Sc3SiS2 (Immm), neutral Si-on-S antisite, 30-atom cell by r2SCAN meta-GGA => mean outward shift of the defect site's first shell of neighbours -0.006 Å, largest shift of a host atom 0.036 Å
TlSe-type InGaSe₂, neutral gallium antisite on the selenium site (Ga(Se)), cell size N_atoms = 32 by r2SCAN meta-GGA => mean outward shift of the defect site's first shell of neighbours -0.052 Å, largest shift of a host atom 0.359 Å
Pt2NiAgCu8 (P2/m), neutral Ni-on-Pt antisite, 24-atom cell by r2SCAN meta-GGA => mean outward shift of the defect site's first shell of neighbours -0.045 Å, largest shift of a host atom 0.073 Å
InAl2As3 (P1), neutral In vacancy (site 2 of 2), 24-atom cell by r2SCAN meta-GGA => mean outward shift of the defect site's first shell of neighbours -0.157 Å, largest shift of a host atom 0.355 Å
Al3 In2 P1 Sb4 (Imm2), neutral aluminum monovacancy (V(Al)) (site 2 of 3), cell size N_atoms = 50 by r2SCAN meta-GGA => mean outward shift of the defect site's first shell of neighbours 0.013 Å, largest shift of a host atom 0.272 Å
Lu₂Si₂O₇ (lutetium pyrosilicate) (P2₁/m), neutral oxygen monovacancy (V(O)) (site 3 of 5), cell size N_atoms = 44 by HSE06 hybrid DFT => mean outward shift of the defect site's first shell of neighbours -0.315 Å, largest shift of a host atom 0.327 Å
Hg3 S5 Se3 Zn5 (P3m1), neutral mercury monovacancy (V(Hg)) (site 3 of 3), cell size N_atoms = 48 by r2SCAN meta-GGA => mean outward shift of the defect site's first shell of neighbours -0.359 Å, largest shift of a host atom 0.414 Å
InAlN₂ (indium aluminum nitride) (Pmn2₁), neutral nitrogen monovacancy (V(N)) (site 2 of 4), cell size N_atoms = 32 by r2SCAN meta-GGA => mean outward shift of the defect site's first shell of neighbours -0.049 Å, largest shift of a host atom 0.276 Å
intermetallic SrRuIrGa₂ (I4̄m2), neutral iridium antisite on the gallium site (Ir(Ga)), cell size N_atoms = 25 by r2SCAN meta-GGA => mean outward shift of the defect site's first shell of neighbours -0.063 Å, largest shift of a host atom 0.141 Å
InGa6As7 (R3), neutral Ga vacancy (site 2 of 2), 28-atom cell by r2SCAN meta-GGA => mean outward shift of the defect site's first shell of neighbours -0.202 Å, largest shift of a host atom 0.285 Å
Ga5AlP6 (Pmm2), neutral P vacancy (site 3 of 4), 24-atom cell by r2SCAN meta-GGA => mean outward shift of the defect site's first shell of neighbours -0.174 Å, largest shift of a host atom 0.306 Å
Al1 As4 In4 P1 (Cm), neutral arsenic monovacancy (V(As)) (site 4 of 4), cell size N_atoms = 30 by r2SCAN meta-GGA => mean outward shift of the defect site's first shell of neighbours -0.203 Å, largest shift of a host atom 0.702 Å
intermetallic CoAg₄Al₃ (R3m), neutral aluminum antisite on the silver site (Al(Ag)) (site 1 of 4), cell size N_atoms = 32 by DFT (PBEsol) => mean outward shift of the defect site's first shell of neighbours 0.008 Å, largest shift of a host atom 0.025 Å
Al5P3Sb2 (Imm2), neutral P vacancy (site 1 of 2), 50-atom cell by r2SCAN meta-GGA => mean outward shift of the defect site's first shell of neighbours -0.282 Å, largest shift of a host atom 0.488 Å
C1 Ge2 Si9 (Cm), neutral germanium antisite on the silicon site (Ge(Si)) (site 1 of 5), cell size N_atoms = 48 by r2SCAN meta-GGA => mean outward shift of the defect site's first shell of neighbours 0.054 Å, largest shift of a host atom 0.057 Å
HfTiZnGa (I-4m2), neutral Zn-on-Ti antisite, 32-atom cell by r2SCAN meta-GGA => mean outward shift of the defect site's first shell of neighbours -0.015 Å, largest shift of a host atom 0.075 Å
MgZn₂O₃ (magnesium zinc oxide) (P3̄m1), neutral zinc antisite on the magnesium site (Zn(Mg)), cell size N_atoms = 48 by r2SCAN meta-GGA => mean outward shift of the defect site's first shell of neighbours 0.023 Å, largest shift of a host atom 0.026 Å
intermetallic Ta₃MoZn₈ (P3m1), neutral zinc monovacancy (V(Zn)) (site 4 of 4), cell size N_atoms = 36 by r2SCAN meta-GGA => mean outward shift of the defect site's first shell of neighbours -0.049 Å, largest shift of a host atom 0.233 Å
LiPd2 (Fd-3m), neutral Pd vacancy, 24-atom cell by r2SCAN meta-GGA => mean outward shift of the defect site's first shell of neighbours -0.272 Å, largest shift of a host atom 1.332 Å
InGa₂P₃ (indium gallium phosphide) (P4̄m2), neutral indium monovacancy (V(In)), cell size N_atoms = 24 by r2SCAN meta-GGA => mean outward shift of the defect site's first shell of neighbours -0.139 Å, largest shift of a host atom 0.218 Å
MgBi₄O₈ (magnesium bismuth oxide) (P1̄), neutral bismuth monovacancy (V(Bi)) (site 2 of 3), cell size N_atoms = 26 by r2SCAN meta-GGA => mean outward shift of the defect site's first shell of neighbours 0.230 Å, largest shift of a host atom 0.427 Å
MgPtPdAg (Pmmm), neutral Mg-on-Pd antisite, 32-atom cell by r2SCAN meta-GGA => mean outward shift of the defect site's first shell of neighbours 0.023 Å, largest shift of a host atom 0.148 Å
intermetallic CaAuCu₄ (F4̄3m), neutral calcium antisite on the gold site (Ca(Au)), cell size N_atoms = 24 by r2SCAN meta-GGA => mean outward shift of the defect site's first shell of neighbours 0.043 Å, largest shift of a host atom 0.109 Å
BaRh₂P₂ (barium rhodium phosphide) (I4/mmm), neutral barium monovacancy (V(Ba)), cell size N_atoms = 25 by r2SCAN meta-GGA => mean outward shift of the defect site's first shell of neighbours -0.035 Å, largest shift of a host atom 0.241 Å